GGA-PBEsol run on Cd1 Hg2 S4 Zn1 (space group No. 38) finished: Voigt–Reuss–Hill shear modulus = 19.33 GPa, Hill Young's modulus E_H = 52.68 GPa, highest phonon frequency at q = 0 for the cell used in the calculation = 305.5 cm-1, Poisson's ratio ν_H in the Hill approximation = 0.362, polycrystalline longitudinal elastic wave velocity v_l = 3.789 km s⁻¹, polycrystalline transverse sound velocity = 1.760 km s⁻¹
r2SCAN meta-GGA run on cinnabar-type cadmium(II) telluride (space group No. 152), +1% [1-100] uniaxial strain finished: strain energy E_s = 0.434 meV atom⁻¹, tension-positive uniaxial stress = 0.451 GPa